Computed values

HSE06 run on monoclinic ZrO2 (P21/c), Al on Zr's site next to C on O's site, charge 0, spin 1/2, on the O site with 3 Zr at a mean 2.09 Å, about C1 symmetry, nucleus: Zr with 7 O at 2.06 to 2.29 Å and 1 C at 2.78 Å, 2.78 Å from the atom with the most spin (remark: this charge is never the stable one; the isotropic part is numerically unsure by about 3 MHz; the isotropic part lacks core polarization) finished: smallest-magnitude principal value of the ⁹¹Zr hyperfine tensor = 6.44 MHz, ⁹¹Zr principal hyperfine coupling constant of intermediate magnitude = 13.5 MHz, ⁹¹Zr principal hyperfine coupling constant of largest magnitude = 14.8 MHz